the aqueous half-reaction [MoOCl2(OH)3]²⁻ + H⁺ + e⁻ ⇌ [MoCl2(OH)4]²⁻ by LC-ωPBE-D3(BJ)/SMD//B3LYP-D4 with no outer waters (remark: the same calculation in ωB97M-V/SMD missed its lab check; the method's mean absolute error on like measurements is 0.44 V) → standard redox potential (vs. SHE) 0.08 V
aqueous half-reaction [TiF3(OH)(H2O)2] + H⁺ + e⁻ ⇌ [TiF3(H2O)3] by ωB97M-V/SMD//B3LYP-D4 with 12 explicit outer waters (remark: the method's mean absolute error on like measurements is 0.19 V) → standard redox potential (vs. SHE) 0.27 V
aqueous half-reaction [WO3F(OH)]²⁻ + H2O + e⁻ ⇌ [WO2F(OH)3]³⁻ by LC-ωPBE-D3(BJ)/SMD//B3LYP-D4 with no outer waters and a literature proton hydration energy (remark: the same calculation in ωB97M-V/SMD missed its lab check; the method's mean absolute error on like measurements is 0.44 V) → standard redox potential (vs. SHE) -2.34 V
aqueous half-reaction [TiF2(OH)2(H2O)2] + H⁺ + e⁻ ⇌ [TiF2(OH)(H2O)3] by r2SCAN-D4/SMD//B3LYP-D4 with no outer waters (remark: the same calculation in ωB97M-V/SMD missed its lab check; the method's mean absolute error on like measurements is 0.26 V) → standard redox potential (vs. SHE) -0.89 V
aqueous half-reaction [CuF4(H2O)2]⁻ + e⁻ ⇌ [CuF4]²⁻ + 2 H2O by PBE0-D3(BJ)/SMD//B3LYP-D4 with no outer waters and a literature proton hydration energy (remark: the same calculation in ωB97M-V/SMD missed its lab check; the method's mean absolute error on like measurements is 0.38 V) → standard redox potential (vs. SHE) 2.06 V
aqueous half-reaction [WOF2(OH)2]⁻ + H2O + H⁺ + e⁻ → [WF2(OH)3(H2O)]⁻ by r2SCAN-D4/SMD//B3LYP-D4 with no outer waters (remark: the same calculation in ωB97M-V/SMD missed its lab check; the method's mean absolute error on like measurements is 0.26 V) → standard redox potential (vs. SHE) -1.35 V
aqueous half-reaction [WO2F4]²⁻ + H⁺ + e⁻ ⇌ [WOF4(OH)]²⁻ by r2SCAN-D4/SMD//B3LYP-D4 with no outer waters (remark: the same calculation in ωB97M-V/SMD missed its lab check; the method's mean absolute error on like measurements is 0.26 V) → standard redox potential (vs. SHE) -0.84 V
1e⁻ reduction of aqueous [Co(C2O4)(H2O)4]⁺, ligand, in any protonation state: oxalate by ωB97M-V/SMD//B3LYP-D4 with no outer waters and a literature proton hydration energy (remark: this method missed its lab check; the method's mean absolute error on like measurements is 0.49 V) → standard redox potential (vs. SHE) 1.99 V
aqueous [WO2F2(OH)2]²⁻ + e⁻ → [WO2F2(OH)2]³⁻ by r2SCAN-D4/SMD//B3LYP-D4 with 12 explicit outer waters (remark: the method's mean absolute error on like measurements is 0.30 V; a structure keeps a stray imaginary mode) → standard redox potential (vs. SHE) -1.71 V